## NbTa₂CN₂ (space group #38)
PW91 results
remark: doubtful: it includes the strain energy of another functional's geometry
E_mix (ref. Ta₃CN₂ and Nb₃CN₂, both Amm2): -13.38 meV/atom